First-principles data

Within ωB97M-V//r2SCAN+rVV10, the reaction GeCl2(g) + H* → GeHCl2* (insertion in a surface bond) at a surface Si atom on hydrogen-terminated Si(111) surface (1.15 nm² supercell) (remark: not checked against measurements) is found to have an adsorption energy before reaction (negative if bound) of -0.35 eV and a reaction energy (from the separated reactants to the product) of -0.87 eV.

Within DFT-HSE06, the hydrogen-arsenic pair (Hᵢ–As_Ga) in gallium monoarsenide (charge 0, spin 1/2, about C3v symmetry, nucleus: Ga with 4 As at 2.45 Å, 6.08 Å from the atom with the most spin, mean of 3 alike) (remark: this charge is never the stable one; rough, as it's sensitive to the k-mesh; the isotropic part lacks core polarization) is found to have an isotropic ⁶⁹Ga hyperfine coupling a of 11.0 MHz and an axial ⁶⁹Ga hyperfine coupling b (A∥ = a + 2b) of 1.30 MHz.

Within r2SCAN with a full core hole, an O atom (neighbours Ga at 1.86 Å (which has 4 O), In at 2.09 Å (5 O), Ga at 2.12 Å (5 O), In at 2.26 Å (6 O)) in amorphous oxide of In and Ga in the atomic ratio 1:2 (pristine, quenched model 4, 1 eV broadening, energies calibrated against the measured ZnO peak) (remark: not checked against measurements; a learned potential made the glass) is found to have a peak cross-section of the O K-edge absorption (1st of 4 peaks) of 1.07 Mb, a peak cross-section of the O K-edge absorption (2nd of 4 peaks) of 0.82 Mb, a peak cross-section of the O K-edge absorption (3rd of 4 peaks) of 0.94 Mb and a peak cross-section of the O K-edge absorption (4th of 4 peaks) of 0.37 Mb.

Within DFT-r2SCAN, H_i at the Ga-terminated core of the 90° Shockley partial in gallium(III) antimonide (space group F4̄3m) (Burgers vector 1/6⟨112⟩, line along ⟨110⟩, glide plane (111), core structure: glide set, with the double-period reconstruction, one defect per 17.3 Å of line) (remark: this method missed its lab check in Si; includes the potential of a charged line, which depends on the cell) is found to have a binding energy to the dislocation (positive if they attract, charge +1) of 1.28 eV.